PET-OMat-S (machine-learned potential) predicts that triclinic Ag2Al2S2TeSe (P1) (P1 ordering, 50% unlike pairs) has an energy relative to the P1 order with 67% unlike pairs of 154.1 meV/atom.
GGA-PBEsol predicts that tetragonal Sc4RuCo (P4/mmm) ((001) biaxial strain, ε = +0.5%) has a lattice constant a of 3.164 Å, a lattice constant c of 11.34 Å, a density of 4.968 g/cm³, a mean distance to the nearest neighbour of 2.693 Å, a shortest distance from Ru to its first shell of neighbours of 2.708 Å and a longest distance from Ru to its first shell of neighbours of 2.708 Å.
r²SCAN gives tetragonal Ti2CuAl2 (I4mm) ((001) biaxial strain, ε = -2%) a strain normal to the (001) plane of 2.514 %.
r²SCAN+D3(BJ) predicts that monoclinic Sb2AsTe2 (C2/m) has a calculated band gap of 0.0 eV.
r²SCAN predicts that triclinic MnPbF6 (P-1) (keeping the MnSnF6 lattice) has a bulk modulus of 18 GPa.
r²SCAN+rVV10 predicts that 3R-Ta2CS2 (R-3m) has a density of states within about 0.2 eV of the Fermi level of 0.262 states/eV per atom.
MACE-MPA-0 (machine-learned potential) gives trigonal BaOsGeO6 (P-31c) a transverse speed of sound in a polycrystal of 2.360 km/s and an elastic Debye temperature of 317.9 K.
rMS-RPBEl predicts that hexagonal SrZnSn (P-6m2) (remark: doubtful) has a mean Fermi velocity of 4.620 10⁵ m/s.